With DFT-r2SCAN, we obtain for Nb4GaC2As in P-6m2, #187 (under 3 GPa) a lattice constant a of 3.238 Å, a lattice constant c of 12.53 Å, a density of 7.886 g/cm³, a mean distance to the nearest neighbour of 2.326 Å and a mean distance from the As site to its 6 nearest neighbours of 2.639 Å.
With DFT-r2SCAN, we obtain for Sr4GeSeCl2 in P2/m, #10 a volume of 31.7 Å³ per atom.
With BEEF-vdW, we obtain for La4Ag2CdGa in R-3m, #166 (using the La4Ag2InGa cell parameters) a density of states within about 0.2 eV of the Fermi level of 1.284 states/eV per atom.
Calculations on Cd4ZnGaN2 in P-6m2, #187 with DFT-PBEsol yield a formation energy of 0.47 eV per atom.
With DFT-PBEsol, we obtain for Pb3SnTe4 in C2/m (+0.5% biaxial strain in the (001) plane) (remark: doubtful) a hole mass (harmonic mean over directions) of 0.081 m_e.
With DFT-r2SCAN, we obtain for infinite-layer nickelate GdNiO2 (under 4 GPa) a volume of 11.6 Å³ per atom.
Calculations on Zr2Ti2Ru3N7 in R3m with OFR2 yield a density of states within about 0.4 eV of the Fermi level of 0.319 states/eV per atom.
Calculations on ordered InTe0.5Se0.25S0.25 in R3m, #160 (+2.25% isotropic strain within the (0001) plane) with DFT (LDA) yield a volume of 30.8 Å³ per atom.
Calculations on CuRuFeAl in F-43m, #216 with DFT-PBEsol yield a net magnetic moment of 0.70 μB per atom.
With DFT-HSE06, we obtain for Lu4Ge3 in I-43d, #220 (under 1.5 GPa) (remark: doubtful: the average over energy may be far from the value at the Fermi level itself, and can even change the other way) a density of states within about 0.4 eV of the Fermi level of 0.301 states/eV per atom.
Calculations on V2Te9 in C2/c, #15 with rev-vdW-DF2 yield a theoretical band gap of 0.00 eV.
Calculations on B2 NiMn in Pm-3m (-2% uniaxial strain along [001]) with DFT-PBEsol yield a net magnetic moment of 2.14 μB per atom.
Calculations on ZrMn6AlIn3Sn2 in P-6m2, #187 ((10-11)-layered antiferromagnetic order) with DFT-PBEsol yield a density of states within about 0.4 eV of the Fermi level of 0.971 states/eV per atom, a largest spin moment on one atom of 2.315 μB and an energy relative to the ferromagnetic start of 56.85 meV per Mn atom.
Calculations on LaLi3Al2 in P6/mmm, #191 (-0.5% uniaxial deformation along [11-20]) with DFT-HSE06 (remark: doubtful: the cells may differ in a second way, such as a distortion that only some of them made, so their differences needn't come from the stated change) yield a density of states within about 0.2 eV of the Fermi level of 0.572 states/eV per atom.
With MACE-MPA-0 (machine-learned potential), we obtain for La2PAs in P4/mmm a lowest optical phonon at the zone centre (negative if imaginary) of 75.28 cm⁻¹.
Calculations on MnPt2Se6 in C2/m, #12 ((010)-layered antiferromagnetic order) with r²SCAN+rVV10 yield a net magnetic moment of 0.00 μB per atom.